Simulation summary

Crystal & Space group & Case & Functional & Remark & Result & expt. \\
\hline
trigonal TiSiC$_{2}$ & P3m1, #156 & - & LDA & - & hole effective mass (harmonic mean over directions) 0.300 mₑ & - \\
wurtzite AlP & - & - & PBEsol+D3(BJ) & without LO-TO splitting & highest-frequency Γ mode without LO–TO splitting 446 cm-1 & - \\
InCl$_{3}$ & - & free-standing 2D crystal & GGA-PBEsol & - & ionisation energy 8.14 eV & - \\
orthorhombic RbCeOSe & Pmm2, #25 & - & GGA-PBEsol & without LO-TO splitting & highest-frequency Γ mode without LO–TO splitting 328 cm-1 & - \\
tetragonal In & I4$_{1}$/amd, #141 & - & rev-vdW-DF2 & - & DOS within ~0.2 eV of E$_{F}$ 0.569 states/eV per atom & - \\
trigonal K$_{3}$S$_{2}$O & P3, #143 & ε$_{biax}$ = -1.6% in the (0001) plane & SevenNet-l3i5 (machine-learned potential) & - & strain energy E$_{s}$ 2.064 meV atom⁻¹; average in-plane stress (tensile positive) -0.766 GPa & - \\
orthorhombic PbCaO$_{2}$ & Pmma, #51 & - & r²SCAN & doubtful: it includes the strain energy of another functional's geometry & formation energy per atom -2.12 eV/atom & - \\
rhombohedral Sc$_{4}$GaN$_{5}$ & R$\bar{3}$m, #166 & - & GGA-PBEsol & doubtful & mean clamped-ion dielectric constant 10.78; long-wavelength refractive index n$_{∞}$ averaged over polarisation directions 3.284 & - \\
monoclinic Cs$_{3}$TbV$_{2}$O$_{8}$ & P2$_{1}$/m, #11 & - & PBE+U & - & cell volume per atom 20.1 A^3/atom & - \\
monoclinic Pd$_{2}$Au$_{3}$Cd$_{2}$Si$_{3}$ & P2/m, #10 & - & PET-OMat-S (machine-learned potential) & - & shear modulus (VRH average) 19.77 GPa; aggregate Young's modulus Y (VRH) 55.78 GPa & - \\
tetragonal Fe$_{5}$Co$_{3}$Mn$_{2}$ & P4/mmm, #123 & - & WC & doubtful: it includes the strain energy of another functional's geometry & formation energy per atom 0.06 eV/atom & - \\
hexagonal GaNbC$_{2}$ & P6$_{3}$mc, #186 & - & GGA-PBEsol & without LO-TO splitting & highest-frequency Γ mode without LO–TO splitting 776 cm-1 & - \\
La4Cr2Os4O19 & I222 & - & PBE+U & - & magnetic moment 0.00 μB/atom & - \\
Mn3NiP & P4/mmm & - & GGA-PBEsol & not the ground state & formation energy per atom 0.37 eV/atom & - \\
orthorhombic W$_{3}$MoS$_{6}$Se$_{2}$ & Imm2, #44 & +2% (010) biaxial strain, out-of-plane dimension fixed & LDA & - & calculated minimum vertical band gap 1.108 eV & - \\
RuCo3 & R-3m & -3% biaxial strain in the (0001) plane & GGA-PBEsol & - & magnetic moment 0.99 μB/atom & - \\
Ba2ZrTiO6 & P4mm & -3% biaxial strain in the (110) plane & r2SCAN+rVV10 & - & calculated minimum vertical band gap 3.035 eV & - \\
orthorhombic NbW$_{2}$MoSe$_{8}$ & Imm2, #44 & at 1.5 GPa & PBE+D3(BJ) & - & maximum first-shell bond length around niobium 2.562 Å; relative volume variation -2.613 % & - \\
trigonal Mg$_{6}$S$_{2}$Se$_{3}$Te & P3m1, #156 & - & GGA-PBEsol & - & m$_{e}$* 0.21 mₑ & - \\
CsAu & Pm-3m & -2.25% uniaxial strain along [111] & r²SCAN & - & m$_{e}$* 0.21 mₑ & - \\
HfS$_{2}$ & - & free-standing 2D crystal, uniaxially strained by +2% along a shortest lattice vector & GGA-PBEsol & - & calculated minimum vertical band gap 1.835 eV & - \\
Sb$_{2}$Te$_{3}$ & - & free-standing 2D crystal & HSE06@PBE & - & EA 4.02 eV & - \\
orthorhombic Tl$_{2}$NCl & Pmn2$_{1}$, #31 & - & rev-vdW-DF2 & - & crystal density 7.920 g/cm3; average nearest-neighbor distance ⟨d$_{NN}$⟩ 2.558 Å; unit cell dimension a 3.569 Å; cell length b 8.814 Å; unit-cell edge length c 6.108 Å; average first-shell bond length around the Tl site 2.751 Å & - \\
rutile (TiO$_{2}$) & - & uniaxial [001] strain of -1.2% & GGA-PBE & - & lowest q = 0 optical phonon frequency ν$_{opt}$ (minus sign if imaginary) -50.12 cm-1; mean clamped-ion dielectric constant 7.837; long-wavelength refractive index n$_{∞}$ averaged over polarisation directions 2.799 & unstrained TiO2 (rutile, P42/mnm): electronic permittivity = 7.37 (weighted mean over directions), refractive index = 2.7 (in air) \\